First-principles data

According to r²SCAN, SrGa2O4 (P21) (on the lattice of SrAl2O4) has a min. optical phonon freq. at Γ (imag. as negative) of 76.04 cm⁻¹, a one-third of the trace of the high-frequency dielectric tensor of 3.212 and a n$_{∞}$ (orientational average) of 1.792.
According to MACE-MPA-0+D3(BJ) (machine-learned potential), Hf$_{2}$TiS$_{6}$ (C2/m) has a ΔH$_{f}$ of -1.6 eV atom⁻¹.
According to r²SCAN+rVV10+SOC, ZnIn$_{3}$PTe$_{2}$Se$_{2}$ (P1) (remark: doubtful: it includes the strain energy of another functional's geometry) has a ΔH$_{f}$ of -0.5 eV atom⁻¹.
According to HSE06, Sc$_{3}$YO (Pm$\bar{3}$m) (at 0.5 GPa) (remark: without LO-TO splitting) has a highest Γ-point phonon frequency of 230 cm⁻¹.
According to WC+SOC, HfSc$_{2}$Au (P4/mmm) has a density of electronic states g(E) within roughly 0.2 eV on either side of the Fermi level of 0.962 states/eV per atom and an average Fermi velocity of 2.718 10⁵ m/s.
At the PBEsol level, Ta$_{3}$Ga (P4/mmm) shows a min. optical phonon freq. at Γ (imag. as negative) of 115.0 cm⁻¹.
According to r²SCAN, ordered K$_{0.5}$Na$_{0.5}$TlI$_{2}$ (P2/m) (-1.5% uniaxial strain along [100]) has a theoretical direct gap E$_{g}$,dir of 3.282 eV.
At the PBEsol level, AgInSiS$_{4}$ (I$\bar{4}$) shows an effective mass of electrons of 0.26 m0.
At the PET-OMat-S (machine-learned potential) level, rhombohedral LiNbO$_{3}$ (R3c) (+2.4% uniaxial strain along [0001], other dimensions held) shows an elastic strain energy of 3.869 meV atom⁻¹ and a uniaxial stress (tension positive) of 4.720 GPa.
According to r²SCAN, cadmoselite (CdSe) (+1% biaxial strain in the (10-10) plane) (remark: without LO-TO splitting) has a highest Γ-point phonon frequency of 180 cm⁻¹.
According to PBEsol, Ag$_{2}$Au$_{2}$SnPbO$_{4}$ (C2) (+1% biaxial strain in the (001) plane) has an elastic strain energy of 0.704 meV atom⁻¹ and a mean biaxial stress (tension positive) of 0.672 GPa.
At the HSE06+BSE level, BaO$_{2}$ (Cmcm) (-1.2% uniaxial strain along [010]) shows an E$_{B}$ of the lowest-lying direct exciton of 1.776 eV and a n$_{BSE}$(589 nm) of 1.897. In experiments on unstrained BaO2 (I4/mmm), the refractive index is 1.775 (at 589 nm, middle principal value).